First-principles data

Task: estimate the DFT-r2SCAN result for Sr3Ga8 (Immm, No. 71).
Answer: intraband plasma frequency 3.69 eV, RMS Fermi velocity 6.29 ×10⁵ m/s, interconnect figure of merit ρλ 24.9 ×10⁻¹⁶ Ω m², ħω_p,min 1.90 eV, largest principal plasma frequency 4.36 eV and ρλ along the most favorable axis 18.5 ×10⁻¹⁶ Ω m²

Task: estimate the DFT-r2SCAN result for YNiZn11 (C2/m, No. 12).
Answer: intraband plasma frequency 5.04 eV, RMS Fermi velocity 6.18 ×10⁵ m/s, interconnect figure of merit ρλ 13.0 ×10⁻¹⁶ Ω m², ħω_p,min 4.66 eV, largest principal plasma frequency 5.58 eV and ρλ along the most favorable axis 11.6 ×10⁻¹⁶ Ω m²

Task: estimate the DFT-r2SCAN result for NbPd6Au5 (Cmmm, No. 65).
Answer: intraband plasma frequency 3.79 eV, RMS Fermi velocity 5.41 ×10⁵ m/s, interconnect figure of merit ρλ 20.5 ×10⁻¹⁶ Ω m², ħω_p,min 3.39 eV, largest principal plasma frequency 4.45 eV and ρλ along the most favorable axis 16.2 ×10⁻¹⁶ Ω m²

Task: estimate the DFT-r2SCAN result for La2YAg2Al7 (R-3m, No. 166).
Answer: intraband plasma frequency 3.38 eV, RMS Fermi velocity 5.32 ×10⁵ m/s, interconnect figure of merit ρλ 24.8 ×10⁻¹⁶ Ω m², ħω_p,min 2.93 eV, largest principal plasma frequency 3.58 eV and ρλ along the most favorable axis 21.9 ×10⁻¹⁶ Ω m²

Q: What does DFT-r2SCAN give for Sc2CoGaC (P4/mmm)?
A: The intraband plasma frequency is 3.16 eV, the RMS Fermi velocity is 3.45 ×10⁵ m/s, the interconnect figure of merit ρλ is 18.0 ×10⁻¹⁶ Ω m², the ħω_p,min is 2.81 eV, the largest principal plasma frequency is 3.75 eV and the ρλ along the most favorable axis is 12.4 ×10⁻¹⁶ Ω m².

Task: estimate the DFT-r2SCAN result for CrB-type PrGa.
Answer: intraband plasma frequency 2.87 eV, RMS Fermi velocity 3.20 ×10⁵ m/s, interconnect figure of merit ρλ 21.2 ×10⁻¹⁶ Ω m², ħω_p,min 2.46 eV, largest principal plasma frequency 3.38 eV and ρλ along the most favorable axis 15.4 ×10⁻¹⁶ Ω m²

Task: estimate the r2SCAN+rVV10 result for Cs2Tl2Te2Se (C2/m).
Answer: intraband plasma frequency 0.71 eV, RMS Fermi velocity 3.34 ×10⁵ m/s, interconnect figure of merit ρλ 370 ×10⁻¹⁶ Ω m², ħω_p,min 0.24 eV, largest principal plasma frequency 1.08 eV and ρλ along the most favorable axis 177 ×10⁻¹⁶ Ω m²

Q: What does DFT-r2SCAN give for Nb3Mn3Ge2Si (P-62m, No. 189)?
A: The intraband plasma frequency is 2.21 eV, the RMS Fermi velocity is 2.42 ×10⁵ m/s, the interconnect figure of merit ρλ is 27.5 ×10⁻¹⁶ Ω m², the ħω_p,min is 2.04 eV, the largest principal plasma frequency is 2.29 eV and the ρλ along the most favorable axis is 27.1 ×10⁻¹⁶ Ω m².

Task: estimate the DFT-r2SCAN result for MgCu4Al (F-43m, No. 216).
Answer: intraband plasma frequency 7.30 eV, RMS Fermi velocity 7.73 ×10⁵ m/s and interconnect figure of merit ρλ 7.64 ×10⁻¹⁶ Ω m²

Q: What does DFT-r2SCAN give for Sr3Cu6P5 (Pmmn, No. 59)?
A: The intraband plasma frequency is 3.16 eV, the RMS Fermi velocity is 4.45 ×10⁵ m/s, the interconnect figure of merit ρλ is 23.9 ×10⁻¹⁶ Ω m², the ħω_p,min is 1.62 eV, the largest principal plasma frequency is 3.92 eV and the ρλ along the most favorable axis is 14.8 ×10⁻¹⁶ Ω m².

Q: What does DFT-r2SCAN give for Mn4ZnGa3 (Pmmm, No. 47)?
A: The intraband plasma frequency is 3.97 eV, the RMS Fermi velocity is 4.05 ×10⁵ m/s, the interconnect figure of merit ρλ is 14.0 ×10⁻¹⁶ Ω m², the ħω_p,min is 3.57 eV, the largest principal plasma frequency is 4.64 eV and the ρλ along the most favorable axis is 12.0 ×10⁻¹⁶ Ω m².

Q: What does DFT-r2SCAN give for La3Ni2Ga3 (P-62m, No. 189)?
A: The intraband plasma frequency is 3.57 eV, the RMS Fermi velocity is 3.75 ×10⁵ m/s, the interconnect figure of merit ρλ is 15.1 ×10⁻¹⁶ Ω m², the ħω_p,min is 2.54 eV, the largest principal plasma frequency is 5.04 eV and the ρλ along the most favorable axis is 7.48 ×10⁻¹⁶ Ω m².

Task: estimate the DFT-r2SCAN result for Nb2GaSb3 (P-4m2).
Answer: intraband plasma frequency 1.84 eV, RMS Fermi velocity 3.26 ×10⁵ m/s, interconnect figure of merit ρλ 53.0 ×10⁻¹⁶ Ω m², ħω_p,min 1.73 eV, largest principal plasma frequency 1.89 eV and ρλ along the most favorable axis 47.6 ×10⁻¹⁶ Ω m²

Task: estimate the DFT-r2SCAN result for BaPt4In4 (P42/nmc).
Answer: intraband plasma frequency 4.01 eV, RMS Fermi velocity 5.50 ×10⁵ m/s, interconnect figure of merit ρλ 18.6 ×10⁻¹⁶ Ω m², ħω_p,min 3.66 eV, largest principal plasma frequency 4.18 eV and ρλ along the most favorable axis 17.4 ×10⁻¹⁶ Ω m²

Task: estimate the DFT-r2SCAN result for Y3Pd2Zn9 (Immm).
Answer: intraband plasma frequency 3.52 eV, RMS Fermi velocity 4.07 ×10⁵ m/s, interconnect figure of merit ρλ 18.1 ×10⁻¹⁶ Ω m², ħω_p,min 2.69 eV, largest principal plasma frequency 4.46 eV and ρλ along the most favorable axis 12.0 ×10⁻¹⁶ Ω m²

Q: What does DFT-r2SCAN give for ScAg2Zn9 (R-3m, No. 166)?
A: The intraband plasma frequency is 3.45 eV, the RMS Fermi velocity is 5.71 ×10⁵ m/s, the interconnect figure of merit ρλ is 24.9 ×10⁻¹⁶ Ω m², the ħω_p,min is 3.40 eV, the largest principal plasma frequency is 3.48 eV and the ρλ along the most favorable axis is 24.1 ×10⁻¹⁶ Ω m².